First-principles data

* rhombohedral Ag4In(0001) slab [#166], 11.7 Å thick film: DFT (r2SCAN) work function Φ 4.4 eV